## Rb5InPb8 intermetallic (R-3m)
r2SCAN + SOC results
VB spin splitting: 0.00 meV
α (VB spin splitting): 0.00 eV Å
conduction-band spin splitting: 0.00 meV
conduction-band spin-splitting coefficient α: 0.00 eV Å

## C28H22Cd3O20P4 (P-1)
r2SCAN + SOC results
VB spin splitting: 0.00 meV
α (VB spin splitting): 0.00 eV Å
conduction-band spin splitting: 0.00 meV
conduction-band spin-splitting coefficient α: 0.00 eV Å

## NbS2ICl (P-1)
r2SCAN + SOC results
VB spin splitting: 0.00 meV
α (VB spin splitting): 0.00 eV Å
conduction-band spin splitting: 0.00 meV
conduction-band spin-splitting coefficient α: 0.00 eV Å

## rubidium thallium cadmium bromide (Rb3Tl3CdBr8) (R-3m)
r2SCAN + SOC results
VB spin splitting: 0.00 meV
α (VB spin splitting): 0.00 eV Å
conduction-band spin splitting: 0.00 meV
conduction-band spin-splitting coefficient α: 0.00 eV Å

## lithium chlorosulfonate (C2/m)
r2SCAN + SOC results
VB spin splitting: 0.00 meV
α (VB spin splitting): 0.00 eV Å
conduction-band spin splitting: 0.00 meV
conduction-band spin-splitting coefficient α: 0.00 eV Å

## YAcO2S (P4mm)
r2SCAN + SOC results
VB spin splitting: 0.00 meV
conduction-band spin splitting: 3 meV
conduction-band spin-splitting coefficient α: 0.11 eV Å

## Ba5Ge2Te2 (Cmce)
r2SCAN + SOC results
VB spin splitting: 0.00 meV
α (VB spin splitting): 0.00 eV Å
conduction-band spin splitting: 0.00 meV
conduction-band spin-splitting coefficient α: 0.00 eV Å

## Ac(OH)Br2 (P21/m)
r2SCAN + SOC results
VB spin splitting: 0.00 meV
α (VB spin splitting): 0.00 eV Å
conduction-band spin splitting: 0.00 meV
conduction-band spin-splitting coefficient α: 0.00 eV Å

## AgHgSI (Pmma)
r2SCAN + SOC results
VB spin splitting: 0.00 meV
α (VB spin splitting): 0.00 eV Å
conduction-band spin splitting: 0.00 meV
conduction-band spin-splitting coefficient α: 0.00 eV Å

## CaHAt (P4/nmm)
r2SCAN + SOC results
VB spin splitting: 0.00 meV
α (VB spin splitting): 0.00 eV Å
conduction-band spin splitting: 0.00 meV
conduction-band spin-splitting coefficient α: 0.00 eV Å

## ammonium hexachloroplatinate (Fm-3m)
r2SCAN + SOC results
VB spin splitting: 0.00 meV
α (VB spin splitting): 0.00 eV Å
conduction-band spin splitting: 0.00 meV
conduction-band spin-splitting coefficient α: 0.00 eV Å

## ZnSiF6 (P-31c)
r2SCAN + SOC results
VB spin splitting: 0.00 meV
α (VB spin splitting): 0.00 eV Å
conduction-band spin splitting: 0.00 meV
conduction-band spin-splitting coefficient α: 0.00 eV Å

## CaGeWO6 (P-31c)
r2SCAN + SOC results
VB spin splitting: 0.00 meV
α (VB spin splitting): 0.00 eV Å
conduction-band spin splitting: 0.00 meV
conduction-band spin-splitting coefficient α: 0.00 eV Å

## K5Na3Br8 (R-3m)
r2SCAN + SOC results
VB spin splitting: 0.00 meV
α (VB spin splitting): 0.00 eV Å
conduction-band spin splitting: 0.00 meV
conduction-band spin-splitting coefficient α: 0.00 eV Å

## Bi2InS4I (C2/m)
r2SCAN + SOC results
VB spin splitting: 0.00 meV
α (VB spin splitting): 0.00 eV Å
conduction-band spin splitting: 0.00 meV
conduction-band spin-splitting coefficient α: 0.00 eV Å

## Tl2TiBr6 (Fm-3m)
r2SCAN + SOC results
VB spin splitting: 0.00 meV
α (VB spin splitting): 0.00 eV Å
ΔSO (conduction band): 0.012 eV
conduction-band spin splitting: 0.00 meV
conduction-band spin-splitting coefficient α: 0.00 eV Å

## Li4Ba3As4 (Immm)
r2SCAN + SOC results
VB spin splitting: 0.00 meV
α (VB spin splitting): 0.00 eV Å
conduction-band spin splitting: 0.00 meV
conduction-band spin-splitting coefficient α: 0.00 eV Å

## magnesium aluminum selenide (Mg3Al2Se6) (R3)
r2SCAN + SOC results
VB spin splitting: 21 meV
conduction-band spin splitting: 0.00 meV

## AgW3O9F (Cc)
r2SCAN + SOC results
VB spin splitting: 22 meV
α (VB spin splitting): 0.06 eV Å
conduction-band spin splitting: 280 meV

## AgCuV2O6 (C2/c)
r2SCAN + SOC results
VB spin splitting: 0.00 meV
α (VB spin splitting): 0.00 eV Å
conduction-band spin splitting: 0.00 meV
conduction-band spin-splitting coefficient α: 0.00 eV Å

## sodium calcium uranium sulfide (Na2Ca2US6) (C2/m)
r2SCAN + SOC results
VB spin splitting: 0.00 meV
α (VB spin splitting): 0.00 eV Å
conduction-band spin splitting: 0.00 meV
conduction-band spin-splitting coefficient α: 0.00 eV Å

## mercury cadmium telluride (HgCdTe2) (Cm)
r2SCAN + SOC results
VB spin splitting: 0.00 meV
conduction-band spin splitting: 0.00 meV
conduction-band spin-splitting coefficient α: 0.56 eV Å

## Sr4Sb2S (Cmce)
r2SCAN + SOC results
VB spin splitting: 0.00 meV
α (VB spin splitting): 0.00 eV Å
conduction-band spin splitting: 0.00 meV
conduction-band spin-splitting coefficient α: 0.00 eV Å

## KNaPo (Pnma)
r2SCAN + SOC results
VB spin splitting: 0.00 meV
α (VB spin splitting): 0.00 eV Å
conduction-band spin splitting: 0.00 meV
conduction-band spin-splitting coefficient α: 0.00 eV Å

## calcium bismuthide (R-3c)
r2SCAN + SOC results
VB spin splitting: 0.00 meV
α (VB spin splitting): 0.00 eV Å
conduction-band spin splitting: 0.00 meV
conduction-band spin-splitting coefficient α: 0.00 eV Å

## potassium magnesium indium bromide (K3MgIn3Br8) (R-3m)
r2SCAN + SOC results
VB spin splitting: 0.00 meV
α (VB spin splitting): 0.00 eV Å
conduction-band spin splitting: 0.00 meV
conduction-band spin-splitting coefficient α: 0.00 eV Å

## LaAlF6 (R-3m)
r2SCAN + SOC results
VB spin splitting: 0.00 meV
α (VB spin splitting): 0.00 eV Å
conduction-band spin splitting: 0.00 meV
conduction-band spin-splitting coefficient α: 0.00 eV Å

## BaBeCl4 (Pnna)
r2SCAN + SOC results
VB spin splitting: 0.00 meV
α (VB spin splitting): 0.00 eV Å
conduction-band spin splitting: 0.00 meV
conduction-band spin-splitting coefficient α: 0.00 eV Å

## C10H8FeN4O2 (P-1)
r2SCAN + SOC results
VB spin splitting: 0.00 meV
α (VB spin splitting): 0.00 eV Å
conduction-band spin splitting: 0.00 meV
conduction-band spin-splitting coefficient α: 0.00 eV Å

## rubidium lithium tantalum oxide (RbLi3Ta4O12) (Im-3)
r2SCAN + SOC results
VB spin splitting: 0.00 meV
α (VB spin splitting): 0.00 eV Å
conduction-band spin splitting: 0.00 meV
conduction-band spin-splitting coefficient α: 0.00 eV Å

## Ca(NH3BH3)2(BH4)2 (Aea2)
r2SCAN + SOC results
VB spin splitting: 0.00 meV
conduction-band spin splitting: 0.00 meV

## cesium rubidium osmium oxide (CsRbOsO4) (I-4)
r2SCAN + SOC results
VB spin splitting: 25 meV
conduction-band spin splitting: 58 meV
conduction-band spin-splitting coefficient α: 0.18 eV Å